First-principles data

Task: estimate the rev-vdW-DF2 result for the reaction Hf(N(CH3)2)2CpN* + H* → Hf(N(CH3)2)CpN* + HN(CH3)2* on Hf/N-terminated HfN(100) (remark: this method missed its lab check; a much lower path may exist).
Answer: activation barrier from the separately adsorbed reactants 1.95 eV

Task: estimate the DD-PBE0 on HSE06 geometries result for a Mn substitutional in germanium (at the measured lattice, charge -2, spin 5/2, about Td symmetry, nucleus: Ge with 3 Ge at 2.43 to 2.44 Å and 1 Mn at 2.46 Å, 2.46 Å from the atom with the most spin, mean of 4 alike).
Answer: net spin on the atom (in its Voronoi cell) 0.019 electrons

Task: estimate the rev-vdW-DF2 result for (CH3)2NNH2 adsorbed on Mo(110) precovered with 2.9 (CH3)3CN per nm² (1.75 nm² cell) (remark: this method missed its lab check on clean surfaces).
Answer: adsorption energy (negative if bound) -0.50 eV

Q: What does r2SCAN meta-GGA give for an O atom (bonded to 4 In at 2.12 to 2.24 Å) (the lower in coupling of 2 such) in amorphous In-Ga-Zn oxide (In:Ga:Zn = 10:1:1) (defect-free, quenched sample 5) (remark: such values missed their lab check; a learned potential made the glass)?
A: The quadrupole coupling C_Q of ¹⁷O is -1.49 MHz and the field-gradient asymmetry η is 0.51.